Calculated properties

At the r²SCAN level, polar orthorhombic Hf0.25Zr0.75O2 (space group 29) with a cation-site Ge fraction of 3.12% (σ = 0, Zr24Hf7GeO64 SQS (one configuration), homogeneous P reversal through P4_2/nmc) (remark: the same calculation in r2SCAN+rVV10 missed its lab check; real films switch at far lower fields) shows an intrinsic coercive field from the path's steepest slope (forward) of 8.9 MV/cm and an intrinsic coercive field from the path's steepest slope (backward) of 8.1 MV/cm.

According to r²SCAN+rVV10, polar orthorhombic (Pca21) Hf0.25Zr0.75O2 with Sc on 6.25% of the cation sites and compensating vacancies on 1.56% of the O sites (stress-free, one quasi-random Zr23Hf7Sc2O63 cell, uniform polarization reversal with oxygen crossing the cation planes, through Pbcm) (remark: this method missed its lab check; real films switch at far lower fields) has an intrinsic coercive field from the path's steepest slope (forward) of 15.9 MV/cm and an intrinsic coercive field from the path's steepest slope (backward) of 15.5 MV/cm.

According to GGA-PBEsol, polar orthorhombic Hf0.25Zr0.75O2 (space group 29) with cation-site Gd at 6.25% and compensating O vacancies on 1.56% of the O sublattice (no applied stress, one quasirandom Zr23Hf7Gd2O63 supercell, single-domain homogeneous reversal, Pbcm-mediated, O crossing from one side of the cation planes to the other) (remark: the same calculation in r2SCAN+rVV10 missed its lab check; real films switch at far lower fields) has an intrinsic coercive field from the path's steepest slope (forward) of 16.4 MV/cm and an intrinsic coercive field from the path's steepest slope (backward) of 15.7 MV/cm.

At the r²SCAN+rVV10 level, polar orthorhombic (Pca21) HfO2 with Sc on 6.25% of the cation sites and compensating vacancies on 1.56% of the O sites ((111) film at -3% biaxial strain, one quasi-random Hf30Sc2O63 cell, uniform polarization reversal through the tetragonal structure) (remark: this method missed its lab check; real films switch at far lower fields) shows an intrinsic coercive field from the path's steepest slope (forward) of 11.2 MV/cm and an intrinsic coercive field from the path's steepest slope (backward) of 9.2 MV/cm.

At the r²SCAN+rVV10 level, polar orthorhombic (Pca21) ZrO2 with Mg on 3.12% of the cation sites and Mo on 3.12% of the cation sites (stress-free, one quasi-random Zr30MgMoO64 cell, uniform polarization reversal through the tetragonal structure) (remark: this method missed its lab check; real films switch at far lower fields) shows an intrinsic coercive field from the path's steepest slope (forward) of 7.8 MV/cm and an intrinsic coercive field from the path's steepest slope (backward) of 7.6 MV/cm.

According to r²SCAN, polar orthorhombic Hf0.5Zr0.5O2 (space group 29) with cation-site Er at 6.25% and compensating O vacancies on 1.56% of the O sublattice ((001) epitaxial film, biaxial strain of -2%, alloy modelled by one Hf15Zr15Er2O63 SQS, spatially uniform switching where the spacer layers turn polar and the polar layers turn into spacers) (remark: the same calculation in r2SCAN+rVV10 missed its lab check; real films switch at far lower fields) has an intrinsic coercive field from the path's steepest slope (forward) of 10.9 MV/cm and an intrinsic coercive field from the path's steepest slope (backward) of 8.6 MV/cm.

At the r²SCAN+rVV10 level, polar Pca2₁ HfO2 with cation-site fractions of 3.12% Si and 3.12% Ce (no applied stress, one quasirandom Hf30SiCeO64 supercell, single-domain homogeneous reversal, Pbcm-mediated, O crossing from one side of the cation planes to the other) (remark: this method missed its lab check; real films switch at far lower fields) shows an intrinsic coercive field from the path's steepest slope (forward) of 18.2 MV/cm and an intrinsic coercive field from the path's steepest slope (backward) of 19.0 MV/cm.

At the GGA-PBEsol level, polar orthorhombic HfO2 (space group 29) with cation-site Nd at 6.25% and compensating O vacancies on 1.56% of the O sublattice ((111) film, +2% biaxial strain, Hf30Nd2O63 SQS cell, homogeneous polarization switching via the tetragonal phase) (remark: the same calculation in r2SCAN+rVV10 missed its lab check; the tetragonal structure is no minimum here, so the path may pass by others; real films switch at far lower fields) shows an intrinsic coercive field from the path's steepest slope (forward) of 11.4 MV/cm and an intrinsic coercive field from the path's steepest slope (backward) of 8.3 MV/cm.